Computed values

When the aqueous cleavage of the Ge-S bond of Ge(OH)3-SGeH3 (a cluster model of sulfur-passivated germanium) by HF2⁻ (plus 3 explicit H2O, etchant conc. 1 M, proceeding associatively) is calculated with ωB97M-V/SMD//B3LYP-D4 (remark: this method missed its lab check), the Gibbs energy barrier at 25 °C (largest rise from the reactants or any minimum reached first) is 62.4 kJ/mol, the log10 of the Eyring rate per bond in s⁻¹ (25 °C, 1 mol/L of etchant) is 1.9 and the log10 of the second-order Eyring rate constant per bond in L mol⁻¹ s⁻¹ (25 °C, dilute limit) is 1.9. We ran r2SCAN-D4/SMD//B3LYP-D4 on the aqueous cleavage of the B-N bond of B(NH2)(OH)-NHB(NH2)2 (a cluster model of boron nitride) by HF2⁻ (plus 3 explicit H2O, etchant conc. 1 M, proceeding associatively) (remark: this method missed its lab check) and found that its Gibbs energy barrier at 25 °C (largest rise from the reactants or any minimum reached first) is 43.7 kJ/mol and its log10 of the Eyring rate per bond in s⁻¹ (25 °C, 1 mol/L of etchant) is 5.1. When the aqueous cleavage of the Ge-O bond of GeH(GeH3)2-OH (a cluster model of germanium) by F⁻ (with 3 extra explicit water molecules and 1 M etchant, via an associative route other than the lowest route identified) is calculated with ωB97M-V/C-PCM//B3LYP-D4 (remark: this method missed its lab check; rough, as a constrained structure stands in for a saddle), the Gibbs energy barrier at 25 °C (largest rise from the reactants or any minimum reached first) is 82.0 kJ/mol. When NH$_3$-mediated hydrolytic cleavage of the silicon–hydrogen bond of Si(SiH$_3$)$_3$-H (a molecular model of silicon) in water (plus 3 explicit H2O, etchant conc. 1 M, proceeding associatively) is calculated with ωB97M-V/SMD//B3LYP-D4 (remark: this method missed its lab check), the Gibbs energy barrier at 25 °C (largest rise from the reactants or any minimum reached first) is 108.9 kJ/mol, the log10 of the Eyring rate per bond in s⁻¹ (25 °C, 1 mol/L of etchant) is -6.3 and the log10 of the second-order Eyring rate constant per bond in L mol⁻¹ s⁻¹ (25 °C, dilute limit) is -6.3. We ran ωB97M-V/C-PCM//B3LYP-D4 on Si–O bond scission in aqueous Si(OH)$_3$-OSi(OH)F$_2$, a molecular model of SiO$_2$, by H2O with the aid of H$_3$PO$_4$ (plus 3 explicit H2O, etchant conc. 1 M, proceeding associatively) (remark: this method missed its lab check) and found that its Gibbs energy barrier at 25 °C (largest rise from the reactants or any minimum reached first) is 80.7 kJ/mol and its log10 of the Eyring rate per bond in s⁻¹ (25 °C, 1 mol/L of etchant) is -1.3. We ran r2SCAN-D4/SMD//B3LYP-D4 on Si–O bond scission in aqueous Si(OSiH$_3$)$_2$F-OSiH$_3$, a molecular model of SiO$_2$, by H2O with the aid of HF (plus 3 explicit H2O, etchant conc. 1 M, proceeding associatively) (remark: this method missed its lab check) and found that its Gibbs energy barrier at 25 °C (largest rise from the reactants or any minimum reached first) is 57.7 kJ/mol and its log10 of the Eyring rate per bond in s⁻¹ (25 °C, 1 mol/L of etchant) is 2.7. When the aqueous cleavage of the Si-Si bond of SiF-Si at a corner of a ten-atom cage cut from silicon and capped with H, as on a (111) face (a cluster model of silicon) by F⁻ (plus 3 explicit H2O, etchant conc. 1 M, proceeding associatively) is calculated with ωB97M-V/C-PCM//B3LYP-D4 (remark: this method missed its lab check; rough, as its top isn't a saddle; B3LYP-D4 and ωB97M-V disagree, so the saddle may be misplaced), the Gibbs energy barrier at 25 °C (largest rise from the reactants or any minimum reached first) is 66.4 kJ/mol and the log10 of the Eyring rate per bond in s⁻¹ (25 °C, 1 mol/L of etchant) is 1.2. When the oxidation of the Ge–Si bond in the SiGe cluster model Ge(SiH$_3$)(OH)$_2$-SiH$_3$ by HO$_2$⁻ in water (extra explicit H2O: 2, etchant: 1 mol/L, path: alternative to lowest found, mechanism: multistep oxidation) is calculated with LC-ωPBE-D3(BJ)/SMD//B3LYP-D4 (remark: this method missed its lab check; rough, as a constrained structure stands in for a saddle; ωB97M-V's barriers for Ge and SiGe are far above those from measured etch rates), the Gibbs energy barrier at 25 °C (largest rise from the reactants or any minimum reached first) is 71.7 kJ/mol. We ran PBE0-D3(BJ)/SMD//B3LYP-D4 on aqueous-phase scission of the molybdenum–oxygen bond in MoO$_2$(OH)-OMoO$_2$OH (a molecular model for MoO$_3$) by the HF$_2$⁻ ion (explicit solvation by 3 further H2O, 1 mol dm⁻³ etchant, mechanism in which the metal first coordinates the new ligand) (remark: this method missed its lab check; rough, as its top isn't a saddle; the metal has fewer neighbors than in many solids, so may react far more easily than its film; the metal may hold too few waters; ωB97M-V's barriers on metals are below measured ones; forms with a further bridge, which can be much lower, were left out) and found that its Gibbs energy barrier at 25 °C (largest rise from the reactants or any minimum reached first) is 28.9 kJ/mol and its log10 of the Eyring rate per bond in s⁻¹ (25 °C, 1 mol/L of etchant) is 7.7. When Si-Ge bond breaking by acid hydrolysis (H$_3$O⁺, aqueous) in the Si(GeH$_3$)(OH)$_2$-GeH$_3$ cluster model of SiGe (explicit solvation by 3 extra waters, 1 molar etchant, direct channel, not via an adduct) is calculated with ωB97M-V/SMD//B3LYP-D4 (remark: this method missed its lab check; probably too high, as the hydronium must stay beside the bond; ωB97M-V's barriers for Ge and SiGe are far above those from measured etch rates), the Gibbs energy barrier at 25 °C (largest rise from the reactants or any minimum reached first) is 123.9 kJ/mol, the log10 of the Eyring rate per bond in s⁻¹ (25 °C, 1 mol/L of etchant) is -8.9 and the log10 of the second-order Eyring rate constant per bond in L mol⁻¹ s⁻¹ (25 °C, dilute limit) is -8.9. When the aqueous cleavage of the Si-H bond of Si(SiH3)2(OH)-H (a cluster model of silicon) by HF (3 further explicit waters, etchant at 1 mol/L, associative path) is calculated with ωB97M-V/C-PCM//B3LYP-D4 (remark: this method missed its lab check), the Gibbs energy barrier at 25 °C (largest rise from the reactants or any minimum reached first) is 70.5 kJ/mol and the log10 of the Eyring rate per bond in s⁻¹ (25 °C, 1 mol/L of etchant) is 0.5. When the Ge–O cleavage reaction of GeH$_3$-OH with HF$_2$⁻ (solvent: water) (with 3 extra explicit water molecules and 1 M etchant, via an associative route other than the lowest route identified) is calculated with ωB97M-V/SMD//B3LYP-D4 (remark: this method missed its lab check; rough, as a constrained structure stands in for a saddle), the Gibbs energy barrier at 25 °C (largest rise from the reactants or any minimum reached first) is 59.5 kJ/mol.